With r2SCAN, we obtain for Sr2NiPt4Ge3 [#115] a net magnetization of 0.0 μB/atom.
With r²SCAN+rVV10, we obtain for GdPoCl [#129] a net magnetization of 0.0 μB/atom.